{"formula": "antifluorite SnMg2", "experiment": "shear modulus 34.2 GPa (Voigt average from measured stiffnesses), C11 82.4 GPa (300 K), C12 20.8 GPa (300 K), C44 36.6 GPa", "xc": "AM05", "Hill-averaged shear modulus GH [GPa]": 29.64, "Hill Young's modulus EH [GPa]": 72.69, "elastic constant C11 [GPa]": 78.73, "elastic constant C12 [GPa]": 27.02, "elastic constant C44 [GPa]": 32.46, "VRH Poisson's ratio": 0.226}
{"formula": "AlNi4CuSe8", "sg": "F-43m", "xc": "PET-OMat-S (machine-learned potential)", "Hill-averaged shear modulus GH [GPa]": 28.62, "Hill Young's modulus EH [GPa]": 76.72, "elastic constant C11 [GPa]": 107.9, "elastic constant C12 [GPa]": 66.13, "elastic constant C44 [GPa]": 35.34}
{"formula": "Al2AgCo", "sg": "P4/mmm", "xc": "PET-OMat-S (machine-learned potential)", "Hill-averaged shear modulus GH [GPa]": 36.25, "Hill Young's modulus EH [GPa]": 96.98, "elastic constant C11 [GPa]": 194.1, "elastic constant C12 [GPa]": 83.60, "elastic constant C13 [GPa]": 101.1, "elastic constant C33 [GPa]": 88.69}
{"formula": "Ga7P4As2Sb", "sg": "R3m", "xc": "PET-OMAD-S+D3(BJ) (machine-learned potential)", "Hill-averaged shear modulus GH [GPa]": 37.54, "Hill Young's modulus EH [GPa]": 96.41, "elastic constant C11 [GPa]": 131.0, "elastic constant C12 [GPa]": 50.83, "elastic constant C13 [GPa]": 40.07, "elastic constant C33 [GPa]": 145.8}